VPd5Br2, two-dimensional crystal by DFT (PBEsol) → mean density of states in a window of roughly ±0.2 eV centred on EF 0.815 states/eV per atom, spin polarization near the Fermi level 60.13 %, highest spin magnetic moment among all atomic sites 0.950 Bohr magnetons
VW2CN2 (P3m1), using the NbW2CN2 cell parameters by rSCAN → mean density of states in a window of roughly ±0.2 eV centred on EF 0.371 states/eV per atom
In2O (Pn-3m) by DFT-LDA → mean density of states in a window of roughly ±0.2 eV centred on EF 0.592 states/eV per atom
Nb (Im-3m) by DFT (PBEsol) → mean density of states in a window of roughly ±0.2 eV centred on EF 1.491 states/eV per atom, Fermi-surface average of vF 5.705 10⁵ m/s
SnSi3C2Ge2 (Pm) by GFN1-xTB (tight binding) (remark: doubtful: it relaxed to a cell whose proportions differ from the given one's by over 8%) → mean density of states in a window of roughly ±0.2 eV centred on EF 0.237 states/eV per atom
Fe2O3 (R-3c) by LAK → mean density of states in a window of roughly ±0.2 eV centred on EF 0.796 states/eV per atom, spin polarization near the Fermi level -33.55 %, highest spin magnetic moment among all atomic sites 2.379 Bohr magnetons; vs experimental value: Fe2O3 (α, corundum, R-3c): ordered moment = 5 μB (for Fe)
W3Ge2Si4 (I4/mmm), (001) in-plane biaxial strain of +1.5% by DFT (PBEsol) → mean density of states in a window of roughly ±0.2 eV centred on EF 0.133 states/eV per atom, energy relative to the unstrained structure 9.177 meV per atom, average of the two in-plane principal stresses (tension taken as positive) 7.012 GPa
WSiC2 (P3m1), (0001) in-plane biaxial strain of -1% by DFT (PBEsol) (remark: doubtful: the average over energy may be far from the value at the Fermi level itself, and can even change the other way) → mean density of states in a window of roughly ±0.2 eV centred on EF 0.314 states/eV per atom